Simulation summary

Crystal  System  Method  Remark  Zr 3d5/2 core-level shift with respect to the substrate line [eV]
hydroxylated monoclinic ZrO2(-111), with 4.5 bridging OH per nm²  surface Zr atom (bonded to 6 O, and to O of the adsorbate; 1.3 Å below the adsorbate-free surface's top heavy atom) beside the adsorbed product of the step O-Zr(C5H5)(NMe2)2* + H2O → O-Zr(C5H5)(NMe2)(OH)* + HNMe2 (earlier: ZrCp(NMe2)3 binds at O-H and loses NMe2 as HNMe2), coverage 0.75 per nm²  PBEsol ΔSCF on r²SCAN+rVV10 geometries  its lab check passed, but had no case like this; the product may have lower forms; less sure for a transition metal in a compound  0.26